First-principles data

According to phonons alone in r2SCAN, at 300 K, B2 AlIr (space group No. 221) has an electron MFP at 300 K from r²SCAN of 123.4 nm.